DFT results

crystal & space group & method & result \\
\hline
monoclinic Cr5 O14 Sr5 & Cm, No. 8 & r2SCAN & E_form -2.72 eV per atom \\
cubic As1 Sc3 Te3 & Pm-3m, No. 221 & r²SCAN+rVV10 & volume per atom 26.4 Å³ per atom \\